Calculated properties

r2SCAN+rVV10 predicts that an M-phase (P21/c) ZrO2 (001) film with 2 layers of metal ions and vacuum on both sides (zero adsorbate coverage) (remark: not checked against measurements; it may have no barrier to the lower form; only metastable) has an abs. IP polar displacement, cations vs. anions, film center of 0.061 Å and an out-of-plane cation–anion polar displacement magnitude δ⊥ at the film center of 0.018 Å. r2SCAN+rVV10 gives a free-standing (100) film of 8 cation layers cut from tetragonal (P42/nmc) HfO2 (indexed on a 3.6 × 3.6 × 5.2 Å cell, with 1 × (O replaced by 2 F) on each face per 37 Å² cell) (remark: not checked against measurements; it may have no barrier to the lower form; only metastable) an abs. IP polar displacement, cations vs. anions, film center of 0.043 Å and an out-of-plane cation–anion polar displacement magnitude δ⊥ at the film center of 0.005 Å. r2SCAN+rVV10 gives an M-phase (P21/c) Hf0.5Zr0.5O2 (010) film with 6 layers of metal ions and vacuum on both sides (clean slab, biaxial strain ε = +3%, Hf planes alternating with Zr planes) (remark: not checked against measurements) an abs. IP polar displacement, cations vs. anions, film center of 0.156 Å and an out-of-plane cation–anion polar displacement magnitude δ⊥ at the film center of 0.002 Å. r2SCAN+rVV10 predicts that a free-standing α-PbO2-type (Pbcn) SnO2(001) slab with 4 cation layers (bare slab, Miller indices for a 4.7 × 5.7 × 5.2 Å cell) (remark: not checked against measurements; it may have no barrier to the lower form; only metastable) has an abs. IP polar displacement, cations vs. anions, film center of 0.033 Å and an out-of-plane cation–anion polar displacement magnitude δ⊥ at the film center of 0.001 Å. r2SCAN+rVV10 gives a free-standing (001) film of 5 cation layers cut from brookite (Pbca) TiO2 (indexed on a 9.2 × 5.4 × 5.1 Å cell, bare) (remark: not checked against measurements) an abs. IP polar displacement, cations vs. anions, film center of 0.053 Å and an out-of-plane cation–anion polar displacement magnitude δ⊥ at the film center of 0.000 Å.